Relaxed structures from a DFT study of Ni on Mg's site in Mg3CdTe4 (P-43m)

They can include metastable forms and reference structures, such as a clean host or a free molecule. Learned potentials proposed many of the starting structures, and made any amorphous part.

A periodic cell (6 Cd, 17 Mg, 1 Ni and 24 Te atoms, net moment 2 μB), relaxed in HSE06:
48
Lattice="6.4584 -6.4584 6.4584 6.4584 -6.4584 -6.4584 6.4584 12.9167 0" pbc="T T T"
Cd 6.461 -6.427 -6.391
Te 11.319 -1.638 -4.806
Te 8.093 1.637 -4.799
Te 11.286 4.818 -4.797
Te 8.094 -4.816 -4.706
Ni 6.465 -3.242 -3.375
Mg 9.726 -6.503 -3.192
Mg 9.658 -0.05 -3.228
Mg 12.935 3.2 -3.23
Mg 9.72 6.507 -3.227
Te 4.937 -4.692 -1.764
Te 7.98 -1.769 -1.77
Te 8.109 4.848 -1.652
Te 11.284 -11.272 -1.595
Te 11.32 -4.867 -1.604
Te 14.565 -1.643 -1.643
Te 11.27 1.602 -1.649
Te 4.819 1.658 -1.611
Te 14.566 4.794 -1.61
Cd 6.45 -6.405 -0.084
Mg 9.647 -3.254 -0.063
Mg 3.269 -3.21 -0.059
Cd 6.472 -0.063 -0.083
Mg 16.149 -3.232 0.012
Cd 12.912 -0.018 -0.009
Mg 9.688 3.225 -0.016
Cd 6.47 6.466 -0.008
Mg 9.698 -9.687 0.068
Cd 12.92 -6.506 0.075
Mg 3.229 3.224 0.062
Te 8.079 -4.824 1.621
Te 11.243 -1.653 1.595
Te 4.842 -1.642 1.622
Te 8.093 1.585 1.584
Te 14.518 1.632 1.649
Te 11.282 4.868 1.583
Te 8.132 8.107 1.599
Te 11.295 -8.115 1.768
Mg 6.461 -3.233 3.244
Mg 12.899 -3.204 3.223
Mg 9.678 -0.017 3.229
Mg 6.488 3.18 3.225
Mg 12.888 3.27 3.22
Mg 9.7 6.472 3.23
Mg 9.657 -6.419 3.267
Te 8.06 -8.061 4.847
Te 11.275 1.635 4.816
Te 8.097 -1.651 4.862

A periodic cell (6 Cd, 17 Mg, 1 Ni and 24 Te atoms, charge -1, net moment 1 μB), relaxed in HSE06:
48
Lattice="6.4584 -6.4584 6.4584 6.4584 -6.4584 -6.4584 6.4584 12.9167 0" pbc="T T T"
Cd 6.52 -6.404 -6.382
Te 11.297 -1.634 -4.814
Te 8.088 1.632 -4.821
Te 11.292 4.819 -4.82
Te 8.036 -4.758 -4.701
Mg 9.679 -6.454 -3.259
Ni 6.471 -3.241 -3.248
Mg 9.661 -0.026 -3.205
Mg 12.948 3.235 -3.228
Mg 9.719 6.48 -3.205
Te 4.894 -4.74 -1.768
Te 8.022 -1.718 -1.769
Te 11.291 -11.28 -1.603
Te 8.124 -8.106 -1.612
Te 11.298 -4.861 -1.615
Te 14.558 -1.64 -1.645
Te 4.8 1.64 -1.613
Te 11.29 1.633 -1.642
Te 8.09 4.818 -1.646
Cd 6.421 -6.391 -0.103
Mg 3.289 -3.245 -0.078
Mg 9.628 -3.218 -0.081
Cd 6.502 -0.073 -0.097
Mg 16.149 -3.233 0.01
Cd 12.913 -0.009 0.002
Mg 9.689 3.226 0.004
Cd 6.47 6.456 0.003
Mg 9.738 -9.655 0.075
Cd 12.86 -6.531 0.085
Mg 3.188 3.192 0.07
Te 8.082 -4.826 1.61
Te 11.252 -1.652 1.606
Te 4.837 -1.637 1.612
Te 8.087 1.602 1.608
Te 14.54 1.626 1.641
Te 11.291 4.854 1.603
Te 8.124 8.105 1.608
Te 11.347 -8.172 1.773
Mg 9.7 -6.466 3.2
Mg 6.46 -3.232 3.229
Mg 12.888 -3.241 3.226
Mg 9.673 -0.021 3.232
Mg 6.459 3.191 3.23
Mg 12.916 3.259 3.222
Mg 9.707 6.474 3.232
Te 8.081 -8.068 4.834
Te 11.283 1.632 4.814
Te 8.088 -1.643 4.855

A periodic cell (6 Cd, 17 Mg, 1 Ni and 24 Te atoms, charge -2), relaxed in HSE06 with forces of up to 0.11 eV/Å left:
48
Lattice="6.4584 -6.4584 6.4584 6.4584 -6.4584 -6.4584 6.4584 12.9167 0" pbc="T T T"
Te 11.264 -1.646 -4.835
Te 8.079 1.601 -4.844
Te 11.314 4.834 -4.842
Te 7.962 -4.673 -4.675
Mg 9.617 -6.406 -3.307
Ni 6.485 -3.253 -3.242
Mg 9.595 -0.085 -3.183
Mg 6.453 3.195 -3.232
Mg 12.943 3.24 -3.232
Mg 9.799 6.524 -3.183
Te 4.999 -4.671 -1.812
Te 7.951 -1.818 -1.807
Te 11.274 1.609 -1.66
Te 8.12 4.83 -1.664
Te 8.122 -8.099 -1.623
Te 11.261 -4.84 -1.642
Te 14.556 -1.651 -1.645
Te 1.677 -1.646 -1.642
Te 4.82 1.611 -1.623
Cd 6.396 -6.371 -0.106
Mg 3.345 -3.286 -0.087
Mg 9.6 -3.199 -0.079
Cd 6.545 -0.117 -0.109
Mg 16.153 -3.24 0.026
Cd 12.925 0.004 0.008
Mg 3.157 3.145 0.042
Mg 9.695 3.222 0.001
Cd 6.468 6.434 0.005
Mg 9.785 -9.623 0.05
Cd 12.785 -6.564 0.06
Cd 0.146 0.075 0.055
Te 8.117 -4.861 1.627
Te 11.269 -1.653 1.615
Te 4.825 -1.625 1.621
Te 8.084 1.621 1.616
Te 14.587 1.626 1.625
Te 11.304 4.821 1.622
Te 8.124 8.094 1.606
Te 11.452 -8.284 1.797
Mg 9.786 -6.542 3.15
Mg 6.472 -3.241 3.202
Mg 9.675 -0.014 3.225
Mg 6.433 3.203 3.221
Mg 12.957 3.235 3.222
Mg 9.711 6.46 3.228
Te 4.847 -4.838 4.831
Te 8.091 -1.639 4.83
Te 11.293 1.63 4.815

A periodic cell (6 Cd, 17 Mg, 1 Ni and 24 Te atoms, charge +4), relaxed in HSE06:
48
Lattice="6.4584 -6.4584 6.4584 6.4584 -6.4584 -6.4584 6.4584 12.9167 0" pbc="T T T"
Te 8.055 1.626 -4.757
Te 11.289 4.836 -4.75
Te 7.951 -4.532 -4.566
Mg 9.799 0.041 -3.335
Mg 9.553 6.43 -3.324
Mg 9.736 -6.476 -3.165
Ni 6.439 -3.226 -3.167
Mg 12.948 3.198 -3.221
Te 4.869 -4.586 -1.908
Te 8.027 -1.877 -1.927
Te 11.269 -11.232 -1.631
Te 8.105 -8.078 -1.637
Te 11.35 -4.92 -1.582
Te 14.571 -1.646 -1.613
Te 4.794 1.626 -1.631
Te 11.286 1.622 -1.638
Te 8.069 4.834 -1.637
Cd 6.512 -6.47 -0.014
Cd 13.055 -6.502 0.035
Mg 9.761 -3.327 -0.003
Mg 16.133 -3.229 0.049
Mg 3.141 -3.128 -0.001
Cd 6.386 0.014 -0.008
Cd 12.91 -0.026 -0.026
Cd 19.209 0.037 0.041
Mg 9.681 3.232 -0.041
Mg 16.079 3.152 0
Mg 3.278 3.311 -0.003
Cd 6.452 6.488 -0.026
Te 8.133 1.551 1.546
Te 11.229 4.913 1.547
Te 8.098 -4.833 1.595
Te 4.81 -1.634 1.601
Te 11.244 -1.634 1.6
Te 8.11 8.096 1.602
Te 14.442 1.707 1.679
Te 4.909 4.756 1.677
Te 11.394 -8.364 1.885
Mg 6.456 -3.234 3.195
Mg 12.862 -3.194 3.237
Mg 9.702 0.007 3.235
Mg 9.659 6.461 3.235
Mg 9.628 -6.443 3.302
Mg 6.555 3.122 3.253
Mg 12.802 3.342 3.258
Te 8.091 -1.681 4.822
Te 8.004 -7.993 4.884
Te 11.246 1.651 4.851

A periodic cell (6 Cd, 17 Mg, 1 Ni and 24 Te atoms, charge +4), relaxed in HSE06:
48
Lattice="6.4584 -6.4584 6.4584 6.4584 -6.4584 -6.4584 6.4584 12.9167 0" pbc="T T T"
Te 8.073 1.62 -4.738
Te 11.276 4.838 -4.737
Te 8.017 -4.594 -4.579
Mg 9.785 0.01 -3.315
Mg 9.573 6.456 -3.309
Mg 9.742 -6.466 -3.183
Ni 6.431 -3.217 -3.214
Mg 12.941 3.196 -3.216
Te 4.854 -4.597 -1.859
Te 8.045 -1.872 -1.871
Te 11.252 -11.217 -1.63
Te 8.107 -8.077 -1.647
Te 11.366 -4.925 -1.577
Te 14.574 -1.649 -1.609
Te 4.792 1.629 -1.64
Te 11.281 1.607 -1.637
Te 8.073 4.855 -1.642
Mg 9.676 3.229 -0.063
Cd 6.533 -6.496 0
Cd 13.086 -6.485 0.017
Mg 9.757 -3.326 -0.021
Mg 3.151 -3.133 -0.022
Cd 6.364 0.041 0.006
Cd 12.903 -0.034 -0.028
Cd 19.183 0.017 0.018
Mg 16.075 3.175 0.019
Mg 3.286 3.289 0.021
Cd 6.459 6.489 -0.028
Mg 16.133 -3.233 0.055
Te 11.22 4.909 1.547
Te 8.088 -4.82 1.598
Te 4.813 -1.641 1.601
Te 11.245 -1.645 1.604
Te 8.137 1.555 1.551
Te 8.11 8.112 1.601
Te 14.428 1.691 1.664
Te 4.927 4.777 1.67
Te 11.327 -8.291 1.856
Mg 6.453 -3.228 3.199
Mg 12.873 -3.198 3.238
Mg 9.705 -0.004 3.237
Mg 6.545 3.133 3.246
Mg 9.652 6.466 3.235
Mg 9.622 -6.448 3.285
Mg 12.808 3.324 3.252
Te 8.109 -1.699 4.828
Te 7.99 -7.99 4.882
Te 11.242 1.655 4.854

A periodic cell (6 Cd, 17 Mg, 1 Ni and 24 Te atoms, charge +3, net moment 1 μB), relaxed in HSE06:
48
Lattice="6.4584 -6.4584 6.4584 6.4584 -6.4584 -6.4584 6.4584 12.9167 0" pbc="T T T"
Te 11.35 -1.671 -4.784
Te 11.287 4.811 -4.762
Te 8 -4.764 -4.721
Te 8.078 1.624 -4.75
Mg 9.751 -0.007 -3.267
Mg 9.644 6.459 -3.274
Mg 9.714 -6.486 -3.206
Ni 6.584 -3.226 -3.229
Mg 12.963 3.192 -3.222
Te 4.929 -4.621 -1.847
Te 8.012 -1.706 -1.727
Te 11.261 -11.248 -1.637
Te 8.129 -8.109 -1.621
Te 11.323 -4.92 -1.589
Te 14.573 -1.653 -1.621
Te 11.3 1.612 -1.64
Te 4.779 1.653 -1.623
Te 8.094 4.85 -1.641
Cd 6.513 -6.46 -0.059
Mg 3.207 -3.152 -0.072
Cd 13.035 -6.478 0.032
Mg 9.715 -3.288 -0.047
Mg 16.142 -3.247 0.038
Cd 6.391 0.024 -0.024
Cd 12.918 -0.029 -0.014
Cd 19.247 -0.007 0.007
Mg 9.688 3.218 -0.044
Mg 3.243 3.262 0.049
Cd 6.457 6.454 -0.012
Mg 16.136 3.18 0.053
Te 11.258 4.898 1.547
Te 8.092 -4.825 1.598
Te 11.253 -1.653 1.603
Te 4.813 -1.637 1.601
Te 8.117 1.573 1.578
Te 8.136 8.117 1.575
Te 14.482 1.658 1.66
Te 11.386 -8.272 1.848
Mg 6.452 -3.229 3.195
Mg 12.88 -3.205 3.247
Mg 9.705 -0.011 3.231
Mg 6.516 3.146 3.249
Mg 12.85 3.293 3.227
Mg 9.664 6.452 3.215
Mg 9.665 -6.442 3.263
Te 8.025 -8.02 4.832
Te 8.095 -1.682 4.836
Te 11.268 1.646 4.836

A periodic cell (6 Cd, 17 Mg, 1 Ni and 24 Te atoms, charge +4, net moment 4 μB), relaxed in HSE06 with forces of up to 0.14 eV/Å left:
48
Lattice="6.4584 -6.4584 6.4584 6.4584 -6.4584 -6.4584 6.4584 12.9167 0" pbc="T T T"
Te 8.027 -4.771 -4.689
Te 8.083 1.658 -4.72
Te 11.299 4.744 -4.721
Mg 9.685 -0.095 -3.28
Mg 9.682 6.513 -3.318
Mg 9.747 -6.496 -3.19
Ni 6.577 -3.227 -3.238
Mg 13.053 3.148 -3.221
Te 4.938 -4.632 -1.859
Te 7.981 -1.72 -1.707
Te 14.6 -1.658 -1.656
Te 11.234 1.606 -1.663
Te 8.114 4.899 -1.685
Te 11.29 -11.27 -1.589
Te 8.162 -8.124 -1.607
Te 11.345 -4.912 -1.569
Te 4.76 1.697 -1.639
Cd 6.531 -6.463 -0.069
Mg 9.675 -3.319 -0.065
Mg 3.239 -3.158 -0.101
Mg 16.154 -3.262 0.028
Cd 13.002 -0.096 -0.005
Cd 6.353 0.046 -0.048
Cd 19.284 -0.012 0.043
Mg 9.651 3.264 -0.017
Cd 6.418 6.497 -0.026
Cd 13.024 -6.483 0.075
Mg 16.17 3.168 0.071
Mg 3.219 3.288 0.064
Te 11.171 -1.597 1.537
Te 11.273 4.9 1.527
Te 8.075 -4.823 1.605
Te 4.823 -1.651 1.608
Te 8.087 1.577 1.556
Te 14.452 1.664 1.625
Te 8.208 8.07 1.553
Te 4.916 4.803 1.663
Te 11.36 -8.261 1.88
Mg 6.457 -3.238 3.245
Mg 12.853 -3.134 3.218
Mg 6.517 3.148 3.245
Mg 12.823 3.291 3.207
Mg 9.748 6.465 3.242
Mg 9.626 -6.429 3.272
Mg 9.631 -0.004 3.251
Te 11.254 1.635 4.802
Te 14.473 4.869 4.847
Te 8.076 -1.666 4.864

A periodic cell (6 Cd, 17 Mg, 1 Ni and 24 Te atoms, charge +3, net moment 1 μB), relaxed in DD-RSH-CAM:
48
Lattice="6.4584 -6.4584 6.4584 6.4584 -6.4584 -6.4584 6.4584 12.9167 0" pbc="T T T"
Te 8.097 1.635 -4.766
Te 11.291 4.822 -4.759
Te 8.104 -4.689 -4.68
Mg 9.784 0.033 -3.284
Mg 9.589 6.417 -3.284
Mg 9.742 -6.493 -3.224
Mg 12.952 3.213 -3.209
Ni 6.447 -3.251 -3.141
Te 8.161 -1.713 -1.772
Te 11.192 8.149 -1.74
Te 11.269 -11.231 -1.623
Te 8.127 -8.087 -1.647
Te 11.33 -4.913 -1.603
Te 14.581 -1.662 -1.628
Te 4.801 1.624 -1.648
Te 11.307 1.631 -1.635
Te 8.07 4.809 -1.641
Cd 6.433 -0.007 -0.063
Cd 6.504 -6.476 -0.045
Cd 13.043 -6.47 0.017
Mg 9.736 -3.281 -0.045
Mg 16.153 -3.232 0.035
Cd 12.922 -0.022 -0.019
Cd 19.253 -0.001 0.011
Mg 9.688 3.219 -0.04
Mg 16.114 3.211 0.03
Mg 3.284 3.258 0.009
Cd 6.466 6.464 -0.021
Mg 9.629 9.744 -0.027
Te 8.085 -4.806 1.585
Te 4.834 -1.653 1.587
Te 11.26 -1.653 1.616
Te 8.12 1.571 1.573
Te 11.251 4.877 1.575
Te 8.111 8.106 1.628
Te 14.482 1.665 1.66
Te 4.903 4.788 1.667
Te 11.292 -8.209 1.778
Mg 9.645 -6.426 3.232
Mg 6.46 -3.23 3.196
Mg 12.879 -3.223 3.231
Mg 9.706 -0.003 3.227
Mg 6.521 3.147 3.248
Mg 12.858 3.297 3.242
Mg 9.678 6.457 3.235
Te 8.049 -8.01 4.847
Te 8.112 -1.684 4.827
Te 11.264 1.651 4.834

A periodic cell (6 Cd, 17 Mg, 1 Ni and 24 Te atoms, charge +2, net moment 2 μB), relaxed in DD-RSH-CAM:
48
Lattice="6.4584 -6.4584 6.4584 6.4584 -6.4584 -6.4584 6.4584 12.9167 0" pbc="T T T"
Te 11.339 -1.653 -4.803
Te 8.102 1.642 -4.764
Te 11.293 4.822 -4.762
Te 8.097 -4.703 -4.66
Mg 9.746 0 -3.262
Mg 9.629 6.434 -3.254
Mg 9.747 -6.503 -3.211
Ni 6.374 -3.226 -3.213
Mg 12.943 3.181 -3.229
Te 8.103 -1.764 -1.768
Te 8.123 -8.114 -1.654
Te 4.802 -4.783 -1.687
Te 11.284 -11.243 -1.62
Te 11.332 -4.889 -1.62
Te 14.583 -1.657 -1.645
Te 4.802 1.646 -1.639
Te 11.294 1.617 -1.64
Te 8.078 4.817 -1.645
Cd 6.53 -6.508 -0.008
Cd 13.049 -6.451 -0.001
Mg 9.733 -3.282 -0.027
Mg 3.189 -3.19 -0.009
Mg 16.156 -3.232 0.011
Cd 6.428 0.003 -0.05
Cd 12.928 -0.026 -0.015
Cd 19.277 0.003 0.022
Mg 9.686 3.221 -0.045
Mg 16.125 3.192 0.029
Mg 3.263 3.268 0.034
Cd 6.463 6.469 -0.013
Te 8.079 -4.802 1.597
Te 4.84 -1.649 1.589
Te 11.258 -1.649 1.6
Te 8.122 1.577 1.573
Te 11.251 4.861 1.587
Te 8.118 8.098 1.614
Te 11.262 -8.116 1.709
Te 14.513 1.654 1.66
Mg 6.457 -3.223 3.22
Mg 12.884 -3.198 3.222
Mg 9.7 -0.018 3.224
Mg 6.518 3.18 3.222
Mg 12.863 3.267 3.235
Mg 9.686 6.474 3.235
Mg 9.634 -6.407 3.256
Te 8.058 -8.03 4.849
Te 8.114 -1.678 4.826
Te 11.263 1.642 4.818

A periodic cell (6 Cd, 17 Mg, 1 Ni and 24 Te atoms, net moment 2 μB), relaxed in DD-RSH-CAM:
48
Lattice="6.4584 -6.4584 6.4584 6.4584 -6.4584 -6.4584 6.4584 12.9167 0" pbc="T T T"
Cd 6.45 -6.448 -6.411
Te 8.116 -4.836 -4.761
Te 11.32 -1.639 -4.803
Te 8.101 1.647 -4.797
Te 11.278 4.808 -4.795
Ni 6.464 -3.239 -3.337
Mg 9.728 -6.504 -3.188
Mg 9.68 -0.029 -3.232
Mg 12.931 3.198 -3.232
Mg 9.698 6.485 -3.23
Te 4.877 -4.75 -1.719
Te 8.044 -1.715 -1.723
Te 11.276 -11.272 -1.606
Te 11.318 -4.853 -1.616
Te 14.569 -1.647 -1.645
Te 11.274 1.614 -1.645
Te 4.823 1.663 -1.621
Te 8.104 4.836 -1.648
Te 14.563 4.789 -1.621
Cd 6.45 -6.425 -0.065
Cd 6.473 -0.044 -0.065
Mg 9.666 -3.252 -0.045
Mg 3.252 -3.212 -0.043
Mg 16.149 -3.232 0.009
Cd 12.913 -0.019 -0.01
Mg 3.246 3.234 0.045
Mg 9.688 3.225 -0.016
Mg 16.138 3.22 0.049
Cd 6.469 6.466 -0.009
Cd 12.932 -6.484 0.054
Te 8.084 -4.821 1.627
Te 4.837 -1.645 1.627
Te 11.248 -1.649 1.606
Te 8.103 1.599 1.595
Te 11.272 4.855 1.595
Te 8.128 8.104 1.61
Te 11.27 -8.094 1.706
Te 14.517 1.632 1.653
Mg 6.461 -3.233 3.246
Mg 12.903 -3.202 3.221
Mg 9.682 -0.012 3.228
Mg 6.492 3.187 3.223
Mg 12.883 3.264 3.22
Mg 9.696 6.467 3.229
Mg 9.657 -6.417 3.269
Te 11.27 1.638 4.814
Te 14.523 4.843 4.835
Te 8.104 -1.651 4.851

A periodic cell (6 Cd, 17 Mg, 1 Ni and 24 Te atoms, charge -1, net moment 1 μB), relaxed in DD-RSH-CAM:
48
Lattice="6.4584 -6.4584 6.4584 6.4584 -6.4584 -6.4584 6.4584 12.9167 0" pbc="T T T"
Cd 6.516 -6.41 -6.391
Te 11.297 -1.636 -4.812
Te 8.093 1.639 -4.818
Te 11.286 4.813 -4.817
Te 8.058 -4.773 -4.726
Mg 9.683 -6.456 -3.26
Ni 6.47 -3.241 -3.245
Mg 9.668 -0.02 -3.206
Mg 12.946 3.234 -3.229
Mg 9.712 6.474 -3.206
Te 4.868 -4.761 -1.74
Te 8.051 -1.701 -1.741
Te 11.284 -11.277 -1.61
Te 8.125 -8.11 -1.621
Te 11.296 -4.853 -1.622
Te 14.561 -1.645 -1.649
Te 4.801 1.645 -1.621
Te 11.288 1.639 -1.644
Te 8.091 4.811 -1.647
Cd 6.423 -6.401 -0.092
Mg 3.28 -3.245 -0.068
Mg 9.638 -3.219 -0.07
Cd 6.5 -0.064 -0.087
Mg 16.149 -3.233 0.008
Cd 12.913 -0.01 0
Mg 9.689 3.226 0.004
Cd 6.469 6.456 0.002
Mg 9.729 -9.658 0.066
Cd 12.865 -6.522 0.075
Mg 3.196 3.194 0.062
Te 8.084 -4.82 1.616
Te 11.254 -1.652 1.614
Te 4.834 -1.644 1.617
Te 8.093 1.61 1.614
Te 14.541 1.628 1.644
Te 11.284 4.846 1.611
Te 8.124 8.105 1.616
Te 11.323 -8.155 1.744
Mg 9.697 -6.463 3.199
Mg 6.46 -3.232 3.232
Mg 12.889 -3.24 3.225
Mg 9.674 -0.019 3.232
Mg 6.461 3.193 3.228
Mg 12.915 3.256 3.223
Mg 9.705 6.472 3.232
Te 8.084 -8.075 4.828
Te 8.095 -1.645 4.848
Te 11.279 1.635 4.811

A periodic cell (6 Cd, 17 Mg, 1 Ni and 24 Te atoms, charge -2), relaxed in DD-RSH-CAM:
48
Lattice="6.4584 -6.4584 6.4584 6.4584 -6.4584 -6.4584 6.4584 12.9167 0" pbc="T T T"
Te 11.264 -1.647 -4.834
Te 8.084 1.606 -4.839
Te 11.308 4.831 -4.84
Te 7.966 -4.677 -4.678
Mg 9.617 -6.4 -3.314
Ni 6.479 -3.249 -3.238
Mg 9.596 -0.089 -3.176
Mg 6.451 3.196 -3.234
Mg 12.942 3.241 -3.234
Mg 9.8 6.527 -3.176
Te 4.985 -4.679 -1.799
Te 7.962 -1.808 -1.8
Te 11.273 1.616 -1.664
Te 8.12 4.822 -1.667
Te 8.124 -8.103 -1.631
Te 11.267 -4.843 -1.637
Te 14.557 -1.654 -1.648
Te 1.675 -1.643 -1.642
Te 4.819 1.617 -1.632
Cd 6.402 -6.37 -0.109
Mg 3.344 -3.29 -0.09
Mg 9.597 -3.195 -0.085
Cd 6.541 -0.119 -0.112
Mg 16.154 -3.239 0.025
Cd 12.921 0.003 0.006
Mg 3.155 3.135 0.05
Mg 9.697 3.221 -0.002
Cd 6.472 6.434 0.004
Mg 9.786 -9.616 0.056
Cd 12.791 -6.566 0.064
Cd 0.147 0.077 0.059
Te 8.119 -4.855 1.629
Te 11.267 -1.658 1.616
Te 4.823 -1.633 1.627
Te 8.087 1.62 1.615
Te 14.588 1.627 1.626
Te 11.305 4.821 1.618
Te 8.128 8.097 1.614
Te 11.439 -8.273 1.788
Mg 9.786 -6.545 3.144
Mg 6.471 -3.243 3.205
Mg 9.676 -0.017 3.225
Mg 6.431 3.2 3.22
Mg 12.959 3.237 3.221
Mg 9.714 6.458 3.227
Te 4.842 -4.836 4.831
Te 8.095 -1.645 4.829
Te 11.291 1.634 4.81

A periodic cell (6 Cd, 17 Mg, 1 Ni and 24 Te atoms, charge +4), relaxed in DD-RSH-CAM:
48
Lattice="6.4584 -6.4584 6.4584 6.4584 -6.4584 -6.4584 6.4584 12.9167 0" pbc="T T T"
Te 11.348 -1.679 -4.769
Te 8.071 1.616 -4.753
Te 7.998 -4.667 -4.707
Te 11.276 4.843 -4.747
Mg 9.698 -6.441 -3.257
Mg 9.806 0.06 -3.267
Mg 9.546 6.403 -3.26
Mg 12.95 3.246 -3.201
Ni 6.437 -3.227 -3.107
Te 8.121 -1.685 -1.789
Te 11.226 8.14 -1.779
Te 11.259 -11.232 -1.64
Te 8.126 -8.054 -1.646
Te 11.338 -4.913 -1.62
Te 14.569 -1.64 -1.588
Te 4.767 1.601 -1.638
Te 11.31 1.668 -1.606
Te 8.042 4.787 -1.611
Cd 6.449 -6.437 -0.068
Mg 9.738 -3.267 -0.072
Cd 6.454 -0.019 -0.07
Mg 9.622 9.726 -0.072
Cd 12.99 -6.525 0.046
Mg 16.136 -3.233 0.044
Cd 12.899 -0.016 -0.014
Cd 19.274 0.059 0.049
Mg 9.68 3.23 -0.003
Mg 16.104 3.217 0.018
Mg 3.254 3.253 0.018
Cd 6.467 6.468 -0.01
Te 8.1 -4.814 1.575
Te 11.257 -1.656 1.639
Te 4.802 -1.643 1.57
Te 8.104 1.566 1.597
Te 11.256 4.896 1.597
Te 8.1 8.122 1.639
Te 11.347 -8.226 1.741
Te 14.47 1.689 1.686
Mg 9.661 -6.478 3.211
Mg 6.453 -3.225 3.168
Mg 9.715 0.018 3.226
Mg 9.651 6.446 3.227
Mg 12.86 -3.252 3.253
Mg 6.527 3.155 3.254
Mg 12.83 3.303 3.257
Te 8.011 -7.998 4.848
Te 8.101 -1.672 4.815
Te 11.255 1.646 4.876

A periodic cell (6 Cd, 17 Mg, 1 Ni and 24 Te atoms, charge +4), relaxed in DD-RSH-CAM:
48
Lattice="6.4584 -6.4584 6.4584 6.4584 -6.4584 -6.4584 6.4584 12.9167 0" pbc="T T T"
Te 11.282 4.809 -4.836
Te 8.082 -4.644 -4.664
Te 11.39 -1.622 -4.722
Te 8.103 1.608 -4.714
Mg 9.732 -6.445 -3.252
Mg 9.599 6.303 -3.313
Mg 9.78 0.027 -3.196
Mg 6.431 3.192 -3.167
Mg 12.84 3.235 -3.208
Ni 6.459 -3.168 -3.122
Te 11.144 8.19 -1.904
Te 8.06 -8.044 -1.733
Te 8.18 -1.709 -1.68
Te 11.313 -4.917 -1.57
Te 14.611 -1.685 -1.623
Te 4.779 1.618 -1.604
Te 8.106 4.794 -1.602
Te 11.331 1.648 -1.543
Mg 3.154 -3.142 -0.172
Mg 9.66 -9.623 -0.143
Cd 12.854 -0.182 -0.086
Cd 6.318 6.357 -0.149
Cd 6.496 -6.479 -0.015
Cd 13.098 -6.436 -0.031
Mg 9.783 -3.267 0.041
Cd 6.372 -0.044 -0.008
Cd 19.256 0.068 0.014
Mg 9.642 3.17 0.041
Mg 16.125 -3.28 0.05
Mg 3.303 3.281 0.072
Te 11.217 4.892 1.538
Te 8.049 -4.782 1.564
Te 4.743 -1.712 1.589
Te 8.075 1.524 1.612
Te 11.307 -1.642 1.705
Te 14.616 1.804 1.712
Te 8.169 8.184 1.663
Te 11.202 -8.245 1.796
Mg 9.602 -6.365 3.236
Mg 6.455 -3.202 3.198
Mg 12.805 3.379 3.227
Mg 9.677 -0.014 3.265
Mg 6.517 3.128 3.279
Mg 9.71 6.419 3.26
Te 7.996 -7.955 4.816
Te 4.803 -4.762 4.784
Te 8.127 -1.714 4.846
Te 11.274 1.694 4.811

A periodic cell (6 Cd, 17 Mg, 1 Ni and 24 Te atoms, charge +4, net moment 4 μB), relaxed in DD-RSH-CAM:
48
Lattice="6.4584 -6.4584 6.4584 6.4584 -6.4584 -6.4584 6.4584 12.9167 0" pbc="T T T"
Te 8.073 -4.806 -4.718
Te 8.263 1.771 -4.675
Te 11.189 4.71 -4.732
Ni 6.475 -3.253 -3.279
Mg 9.687 -0.209 -3.237
Mg 13.075 3.235 -3.222
Mg 9.593 6.492 -3.237
Mg 9.726 -6.36 -3.099
Te 4.863 -4.755 -1.781
Te 11.15 1.72 -1.795
Te 8.024 -1.797 -1.684
Te 14.54 -1.602 -1.722
Te 4.748 1.613 -1.669
Te 8.139 -8.058 -1.605
Te 17.717 1.604 -1.592
Te 8.052 4.861 -1.637
Te 11.365 -4.831 -1.472
Mg 16.151 -3.21 -0.168
Cd 6.55 0.068 -0.223
Mg 3.249 -3.203 -0.134
Cd 0.147 0.098 -0.065
Mg 9.707 -9.697 0.012
Cd 13.102 -6.469 0.043
Mg 9.656 -3.269 0.049
Mg 9.546 3.211 0.002
Cd 12.904 6.429 0.004
Cd 6.476 6.515 0.022
Cd 13.015 -0.124 0.066
Mg 3.275 3.192 0.071
Te 11.208 4.811 1.542
Te 8.016 -4.816 1.634
Te 11.224 -1.613 1.597
Te 8.025 1.525 1.648
Te 14.502 1.682 1.593
Te 4.896 4.784 1.636
Te 8.204 8.159 1.605
Te 11.318 -8.085 1.673
Te 4.734 -1.697 1.754
Mg 9.605 -6.465 3.212
Mg 6.461 3.176 3.248
Mg 12.828 3.241 3.166
Mg 9.724 6.465 3.182
Mg 6.496 -3.25 3.344
Mg 12.849 -3.162 3.262
Mg 9.697 -0.009 3.259
Te 11.295 1.626 4.798
Te 14.491 4.792 4.78
Te 8.174 -1.674 4.887

A periodic cell (6 Cd, 18 Mg and 24 Te atoms), relaxed in DD-RSH-CAM:
48
Lattice="6.4584 -6.4584 6.4584 6.4584 -6.4584 -6.4584 6.4584 12.9167 0" pbc="T T T"
Te 8.093 -4.817 -4.828
Te 11.308 -1.654 -4.819
Te 8.125 1.62 -4.825
Te 11.284 4.832 -4.836
Mg 9.67 6.46 -3.256
Mg 9.703 -6.452 -3.246
Mg 6.453 -3.218 -3.24
Mg 9.724 -0.009 -3.227
Mg 6.473 3.2 -3.233
Mg 12.918 3.24 -3.243
Te 8.096 -8.078 -1.659
Te 14.582 -1.646 -1.656
Te 8.105 4.804 -1.652
Te 11.256 8.115 -1.658
Te 11.311 -4.84 -1.647
Te 8.116 -1.654 -1.647
Te 4.828 1.622 -1.641
Te 11.301 1.635 -1.638
Cd 12.899 -12.888 -0.017
Mg 9.678 -9.664 -0.012
Cd 12.96 -6.473 -0.014
Cd 6.443 -6.444 -0.038
Mg 9.718 -3.25 -0.013
Mg 16.167 -3.236 -0.007
Cd 6.462 -0.032 -0.021
Cd 12.932 -0.03 -0.024
Mg 3.25 3.226 0.005
Mg 9.695 3.219 -0.004
Cd 6.447 6.435 -0.043
Mg 9.653 9.703 -0.033
Te 11.275 -8.08 1.632
Te 8.079 -4.813 1.606
Te 4.808 -1.651 1.615
Te 11.304 -1.659 1.626
Te 8.111 1.607 1.614
Te 14.538 1.65 1.614
Te 11.268 4.847 1.61
Te 8.081 8.098 1.61
Mg 9.669 -6.436 3.213
Mg 6.458 -3.221 3.21
Mg 9.706 -0.021 3.21
Mg 6.495 3.205 3.221
Mg 12.899 3.255 3.202
Mg 9.686 6.479 3.208
Te 8.071 -8.071 4.798
Te 4.808 -4.794 4.803
Te 8.117 -1.658 4.806
Te 11.284 1.634 4.793
